DFT results

Co1 Fe3 Li2 O6 in No. 12 | r²SCAN+U | E_hull (compound itself excluded from the hull) 38 meV atom⁻¹
F5 N1 V3 in No. 31 | r²SCAN | E_hull (compound itself excluded from the hull) 86 meV atom⁻¹
Cu1 Hg1 O2 in No. 88 | r²SCAN | E_hull (compound itself excluded from the hull) 40 meV atom⁻¹
Cr1 I3 Rb1 in No. 2 | r²SCAN+rVV10 | E_hull (compound itself excluded from the hull) 29 meV atom⁻¹